DFT results

When monoclinic HgSb2SeSCl2 [Cm, No. 8] (-1% equibiaxial strain in (100)) is calculated with PET-OMat-S (machine-learned potential) (remark: doubtful: it relaxed to a cell whose proportions differ from the given one's by over 8%), the volume is 31.2 Å³ per atom.
When monoclinic ordered Zr0.25Ti0.75S0.25Se1.75 [Cm, No. 8] (same cell size and shape as ZrSn3SSe7) is calculated with r2SCAN+rVV10, the mean distance to the nearest neighbour is 2.560 Å and the mean distance from the Ti site to its 6 nearest neighbours is 2.607 Å.